At the transition-state theory on rev-vdW-DF2//r²SCAN+rVV10 level, the reaction O-H* + Hf(OtBu)4 → O-Hf(OtBu)3* + tBuOH (Hf(OtBu)4 = tetrakis(tert-butoxo)hafnium) at a full inhibitor layer of acetylacetone (enol) (bound by Hacac + OH* → C5H7O2* + H2O; 3.3 per nm²) on amorphous HfO2 surface bearing 6.7 OH groups per nm² (1.19 nm² surface unit cell, gas-phase pressure of 10 Pa) (remark: not checked against measurements; crowded by its periodic images; from a constrained structure, not a true saddle; one patch of a glass that a learned potential made; with estimated vibrations) shows a log10 of the surface reaction rate constant relative to the adsorbed state, k in s⁻¹, T = 250 °C of -33.3. At the transition-state theory on optB88-vdW//r²SCAN+rVV10 level, the reaction Ru(tmm)(CO)3 → Ru(tmm)(CO)2* + CO (Ru(tmm)(CO)3 = tricarbonyl(trimethylenemethane)ruthenium) at a full inhibitor layer of 1,2,4-triazole (bound by triazole + OH* → C2H2N3* + H2O; 3.4 per nm²), less one molecule per cell, on amorphous SiO2 with 4.1 OH per nm² (1.45 nm² cell, gas at 10 Pa) (remark: not checked against measurements; one patch of a glass that a learned potential made; the slab has a lower form; with estimated vibrations) shows a log10 of the surface reaction rate constant relative to the adsorbed state, k in s⁻¹, T = 250 °C of -5.8. According to transition-state theory on rev-vdW-DF2//r²SCAN+rVV10, the reaction MoCl5 → MoCl4* + Cl* at a full inhibitor layer of butanethiol (bound by BuSH + OH* → C4H9S* + H2O; 4.1 per nm²) on native oxide of tungsten, modeled as amorphous WO3 with 4.1 OH per nm² (1.46 nm² surface unit cell, gas-phase pressure of 10 Pa) (remark: not checked against measurements; from a constrained structure, not a true saddle; one patch of a glass that a learned potential made; with estimated vibrations) has a log10 of the surface reaction rate constant relative to the adsorbed state, k in s⁻¹, T = 400 °C of 12.9. At the transition-state theory on optB88-vdW//r²SCAN+rVV10 level, the reaction Mo(CO)6 → Mo(CO)5* + CO* at a full inhibitor layer of benzaldehyde (bound by benzaldehyde → C7H5O* + ½ H2; 2.0 per nm²), less one molecule per cell, on clean W(110) surface (1.48 nm² surface unit cell, gas-phase pressure of 10 Pa) (remark: not checked against measurements; from a constrained structure, not a true saddle; with estimated vibrations) shows a log10 of the surface reaction rate constant relative to the adsorbed state, k in s⁻¹, T = 250 °C of 12.5.